Simulation summary

With r2SCAN meta-GGA, we obtain for Cs4H4SeS3 (Cm) an ω_max(Γ) of the simulation cell of 2660 1/cm.